formula	space group	system	theory	remark	ionization energy [eV]
MnNiS4	-	sulfur-site arsenic (next to 1 Mn and 2 Ni) in a sheet, 1 out of 24	HSE06	doubtful	5.9
Mg2Zn3S3Te2	No. 160	(11-20) surface plane, 6.1 Å thick film	HSE06	-	6.1
HfZr2S3Se3	-	neutral zirconium vacancy defect (site 2 of 2) in a sheet, 27-site supercell	HSEsol	doubtful	6.9
HfSn2SiO8	Immm	(010) surface, 9.8 Å film	rMS-RPBEl	-	6.4